Simulation summary

Pd8SnAs2 (P-1, No. 2) was studied in PET-MAD-S 1.6 (machine-learned potential), where its cell volume per atom equals 15.9 Å3/atom.
Within r2SCAN meta-GGA, the (100) facet of LaSe2 (lanthanum diselenide) (Immm, No. 71) (film 8.6 angstroms in thickness) is found to have a conduction band minimum below the vacuum level of 3.94 eV.
Ca3GaN (Pm-3m, No. 221) was studied in r2SCAN+D3(BJ), where its DOS within ~0.4 eV of EF equals 0.635 states/eV per atom.
the Pu2Rh2In(100) surface (P4/mbm, No. 127) (film 11.1 angstroms in thickness) was studied in DFT-LDA, where its magnetic moment equals 1.99 μB/atom.
ZnAlNO (Pca2_1, No. 29) was studied in HSE06 hybrid DFT, where its strong-absorption edge at α = 10 × 10⁴ cm⁻¹ equals 4.762 eV, its power reflection coefficient at 589 nm equals 10.61 %, its refractive index at 589 nm equals 1.966, its imaginary part of the refractive index at 589 nm equals 0.000, its refractive index at 193 nm equals 2.211 and its imaginary part of the refractive index at 193 nm equals 0.340.
In2Sn2O7 (C2/m, No. 12) was studied in DFT (PBEsol), where its me* equals 0.20 m_e.
Within HSE06 hybrid DFT, an aluminum substitutional on silicon (AlSi) (next to 1 C) in Ge3SiC (Cm, No. 8) (16.7% Al doping) is found to have a DOS within ~0.4 eV of EF of 0.057 states/eV per atom.
Within r2SCAN meta-GGA, ZrIr2Si (Cmcm) is found to have a cell volume per atom of 15.5 Å3/atom.
Within rVV10, a 2D slab of Hf2PtS3Se3 (Cm, No. 8) (2 monolayers) (remark: doubtful) is found to have a me* of 1.07 m_e.
CrPd3Cu3 (P63/m) was studied in DFT (PBEsol) (remark: not the ground state), where its wavenumber of the lowest-lying optical phonon at the Brillouin zone centre (negative if imaginary) equals 99.20 cm⁻¹.
A film, in (100) orientation, of BeZn2Te3 (thickness ≈ 8 Å, indexed as {110} in the underlying cubic cell, O substituted for the outermost Te) was studied in DFT-LDA, where its conduction band minimum below the vacuum level equals 5.34 eV.
Within TASK, Sb substituting for As in In4P3As (Pmm2) (1 in 4) is found to have a calculated widest DOS gap near the Fermi level EF of 1.247 eV and a calculated E_LUMO − E_HOMO of 1.247 eV.